First-principles data

| Compound | Theory | Remark | Electron barrier [eV] | Hole barrier [eV] |
|---|---|---|---|---|
| monoclinic Pt₅Se₄(001) contact on orthorhombic CaH₂(100) | r2SCAN+rVV10 with HSE06 band edges | this method failed a lab check: a barrier's change between two metals on one substrate | 2.21 | 1.91 |